thermal ALD of Ni2Si on Ni-terminated δ-Ni2Si(100) (axes b < a < c) from Ni(tmeda)Cl2, then SiH3N(CH3)2, doses: 10 Pa for 2 s then 100 Pa for 10 s, with 5 s purges, tmeda: tetramethylethylenediamine / a mean-field microkinetic model on rev-vdW-DF2 (worse than guessing on published processes) (remark: this model missed its lab check; growth from the precursor alone may be false; the model has no sink for the precursor's carbon, so any that stays limits growth; some by-products' volatility is assumed; saturation is unsure, as dense layers rebuild the surface; self-limited growth, off the film's composition, with solid C favoured; the amount may depend on the film's assumed reach) / net growth per cycle of nickel at a deposition temperature of 200 °C: 27 atoms/nm² / net growth per cycle of silicon at a deposition temperature of 200 °C: 53 atoms/nm² / net growth per cycle of nickel at a deposition temperature of 300 °C: 30 atoms/nm² / net growth per cycle of silicon at a deposition temperature of 300 °C: 60 atoms/nm²
AlN (wurtzite), B content 12.5% and Gd content 12.5% of cation sites, no applied stress, one SQS realization with cell contents Al36B6Gd6N48 / r2SCAN+rVV10 (remark: not checked against measurements) / unit-cell parameter a: 3.166 Å / unit-cell edge c: 5.016 Å
P6_3mc AlN, (0001) thin film under +1% biaxial strain / r2SCAN+rVV10 (remark: this method missed its lab check) / piezoelectric coupling coefficient k_t^2: 8.9 %
ion-pair production in the gas phase (e + RhOCl → RhO⁺ + Cl⁻ + e) / B2GP-PLYP-D3(BJ)//ωB97X-D3(BJ) (remark: not checked against measurements) / thermodynamic threshold energy at 0 K: 8.43 eV
amorphous SiO2 with 4.1 OH per nm², Mo(CO)6 adsorbed on a full inhibitor layer of trimethoxy(propyl)silane (bound by Si(nPr)(OMe)3 + H* → SiC5H13O2* + CH4O; 2.8 per nm²), less one molecule per cell,, 1.45 nm² cell / r2SCAN+rVV10 (remark: one patch of a glass that a learned potential made; the slab has a lower form) / shortest distance from the molecule's C to the surface's O: 2.87 Å / z(Mo, precursor) − z(top heavy atom, undisturbed layer): -0.8 Å / net charge of the adsorbed molecule by Bader charge analysis: -0.04 e
Si(110) with H termination away from the reaction site, reaction Br* + H* → HBr(g) (recombinative desorption) at two bonded surface atoms (Si-Br and Si-H), cell cross-section 1.25 nm² parallel to the surface / HSE06-D3(BJ)//r2SCAN+rVV10 (remark: not checked against measurements) / overall reaction energy, products separated: 3.17 eV / reaction energy with products still adsorbed: 2.77 eV / desorption energy E_des (gaseous product): 0.40 eV
reaction AlH2(CH3CH(CH3)O)* → AlH2* + CH3CH(CH3)O* on Al-terminated γ-TiAl(110) / rev-vdW-DF2 / TS Al···O distance (bond cleavage): 2.24 Å / modulus of the imaginary harmonic frequency of the transition structure on a rigid slab: 38 cm-1 / q_Bader(ads) at the TS: -1.44 e / E_ZPE(TS) − E_ZPE(IS): -0.04 eV
clean Pt(111), one impact of a neutral 6.8 eV Xe atom, incident angle 45° (0° = normal), undeflected path 1.30 Å from one Pt and 0.93 Å from a second, both in the top layer, sample at 0 K, depths referenced to the topmost host atom, negative outward / r2SCAN molecular dynamics (remark: one trajectory, not a mean) / substrate kinetic energy E_k at 1.3 fs: 0.00 eV / substrate kinetic energy E_k at 24 fs: 0.00 eV / substrate kinetic energy E_k at 44.4 fs: 0.00 eV / substrate kinetic energy E_k at 64.9 fs: 0.00 eV / substrate kinetic energy E_k at 85.6 fs: 0.01 eV / substrate kinetic energy E_k at 107.5 fs: 0.10 eV
clean Cu(100), etch step NF3(g) → F (on 2 Cu) + NF2 (on 3 Cu) (NF3 breaking its N-F bond), simulation cell with a 1.01 nm² cross-section parallel to the surface / RPBE//r2SCAN+rVV10 (remark: not checked against measurements) / adsorption energy before reaction (negative if bound): 0.36 eV / ΔE from the separated reactants to the product: -1.26 eV
N adatom on Ag(111) / transition-state theory on r2SCAN+rVV10 (remark: this method missed its lab check on barriers) / rate constant k_hop(25 °C) per path, easiest direction: 1.7e+08 s⁻¹ / rate constant k_hop(100 °C) per path, easiest direction: 1.5e+09 s⁻¹ / rate constant k_hop(250 °C) per path, easiest direction: 1.8e+10 s⁻¹ / rate constant k_hop(400 °C) per path, easiest direction: 7.3e+10 s⁻¹
bare W(110) versus amorphous Si3N4 with 4.3 NH2 and 4.3 NH per nm², initial uptake of bis(tert-butylimido)bis(dimethylamido)molybdenum after the inhibitor acetic acid (100 Pa; a layer with a one-molecule gap in each cell wherever it stays), precursor at 10 Pa / transition-state theory on r2SCAN+rVV10 (no better than guessing on published processes) (remark: this method missed its lab check on sticking probabilities; first steps on ideal surfaces, not a film's selectivity; one patch of a glass that a learned potential made; the slab has a lower form; this approach missed its lab check on selectivity; uptake on Si3N4 is rough; uptake on W(110) is rough) / log10 of the W(110)/Si3N4 uptake rate ratio at 150 °C: -37.3 / log10 of the W(110)/Si3N4 uptake rate ratio at 250 °C: -30.2 / log10 of the W(110)/Si3N4 uptake rate ratio at 350 °C: -25.3
monoclinic hafnia in #14, vacancy on the Hf sublattice (V(Hf)), charge +1, spin 1/2, about C1 symmetry, nucleus: Hf with 7 O at 2.03 to 2.19 Å, 2.18 Å from the atom with the most spin / r2SCAN on HSE06 geometries (remark: a lower, rearranged state exists; the state is in doubt; the isotropic part lacks core polarization) / isotropic hyperfine coupling constant of ¹⁷⁷Hf: -21.1 MHz / axial part (A∥ − A_iso)/2 of the ¹⁷⁷Hf hyperfine tensor: -0.64 MHz
ZrCo2Si2 in #139 / r2SCAN + Boltzmann transport (remark: this method missed its lab check) / ρ_a(373 K), phonon-limited: 23.0 μΩ-cm / c-axis phonon-limited resistivity at 373 K: 9.75 μΩ-cm / directionally averaged electron-phonon resistivity at 373 K: 15.8 μΩ-cm
In(NMe2)3 adsorbed on hydroxylated β-Ga2O3(010), with 5.8 terminal OH and 5.8 bridging OH per nm², coverage 0.73 per nm², reacted: InC6H20N3 (with H2 from the surface, on O) / ωB97M-V//r2SCAN+rVV10 (remark: not checked against measurements; counts from the monomer, though the vapour can be largely dimers; other products may be lower) / reactive adsorption energy relative to the gas-phase molecule (negative = exothermic): -3.74 eV
gas-phase dissociative ionization e⁻ + IrCp(CO)(N2) → Ir(CO)(N2) + Cp⁺ + 2 e⁻ / r2SCAN-D4//ωB97X-D3(BJ) (remark: not checked against measurements) / thermodynamic threshold energy at 0 K: 11.64 eV
4H-silicon carbide, P-vacancy pair (P(Si)–V(C)), global-minimum configuration found for each charge state / DD-r2SCAN (remark: its two charges lie on unlike sites or axes; not checked against measurements) / charge-state transition level (0/1−) referenced to the VBM: 2.69 eV / d(E_T − E_V)/dp, 0/-1 level: 0 meV/GPa / pressure dependence of the (0/-1) level depth below E_C, d(E_C − E_T)/dP: 3 meV/GPa
dissociation step SiH3SiH2SiH2(a) → SiH3SiH2(a) + SiH2(a) on the Si-terminated C49-TiSi2(021) slab (bulk cell with a < c < b) / r2SCAN+rVV10//rev-vdW-DF2 (remark: the same calculation in rev-vdW-DF2 missed its lab check) / activation energy (E_a) relative to the adsorbed reactant state: 0.66 eV
low-k organosilicate glass (SiCOH) with a 1:1 CH3:Si ratio (Si22C22O33H66 supercell), one CO2 molecule, energetically preferred site in one glass model, centered 2.34 Å from the nearest atom of the unperturbed network, closest approach O–H at 2.45 Å / r2SCAN+rVV10 (remark: not checked against measurements; the glass is a bond-switching model) / E_sol (vs. free gas, < 0 if bound): -0.39 eV / ZPE term in the dissolution energy: 0.03 eV
gas-phase dissociation GaH3(NMe3)⁺ → GaH3⁺ (as loosely held pieces) + NMe3 / ωB97M-V//ωB97X-D3(BJ) (remark: not checked against measurements) / dissociation energy at 0 K: 2.58 eV
the reaction cyclo[CCHCH(O)CHCHCH]* → CHCHCHCCHCHO* on Ir(111) / optB88-vdW//rev-vdW-DF2 (remark: the same calculation in rev-vdW-DF2 missed its lab check) / activation energy (E_a) relative to the adsorbed reactant state: 0.99 eV
RuOBr → RuO + Br (gas phase) / r2SCAN-D4//ωB97X-D3(BJ) (remark: not checked against measurements; a ground state's spin is unsure) / BDE at 0 K: 3.22 eV
oxygen vacancy in amorphous InGaZnO4 / r2SCAN meta-GGA (remark: a learned potential made the glass; not checked against measurements) / σ over sites of the lowest single-hop barrier for vacancy migration, charge +2: 0.27 eV
short-circuited V(001)/PbTiO3(001)/V(001) capacitor with a tetragonal P4mm film, 16 cation planes thick, ending in TiO2 below and PbO above, bcc V strained to fit the film, abrupt single-domain model, at the top electrode / PBEsol on r2SCAN+rVV10 geometries (remark: the same calculation in r2SCAN+rVV10 missed its lab check; the electrode is strained by up to 7.9%; carriers spilled into the film in r2SCAN+rVV10, so barriers and fields reflect a pinned band edge, not the interface; sensitive to the k-mesh; includes any change in the interface's bonding) / electron barrier with polarization pointing away from the electrode minus that with it pointing toward the electrode: -0.02 eV
HZO in #7, Ga-vacancy pair (Ga(Hf)–V(O)), polar orthorhombic phase, Hf and Zr in alternate (001) planes, charge +1, on the O site with 2 Hf at 2.04 to 2.14 Å and 1 Zr at 2.17 Å, atom: Hf with 6 O at 2.05 to 2.17 Å, 2.3 Å from the defect / HSE06 ΔSCF on r2SCAN geometries (remark: such values missed their lab check, which had only other elements; the frozen core may make Hf's shifts 10 to 20% too large) / Hf 4f binding energy shift with respect to the pristine bulk: 0.39 eV